Simulation summary

Within DD-r²SCANH with spin-orbit coupling, orthorhombic CaHfO3 (Pnma) is found to have a calculated band gap of 7.19 eV.

Within r2SCAN, TlMgVO₄ (R3) is found to have a density of 4.52 g/cm³, an energy above competing phases of 39 meV/atom and a cohesive energy of 5.19 eV/atom.

La₂MgO₄ (P4₂/ncm) was studied in HSE06, where its calculated band gap equals 4.63 eV.

Within r²SCAN+U, Ni₂FeOF₅ (I4₁md) (remark: the magnetic order is undecided) is found to have a largest atomic moment of 3.92 μB, a magnetisation of 0.00 T and a lead of parallel spins over the best other order of -41 meV per magnetic atom.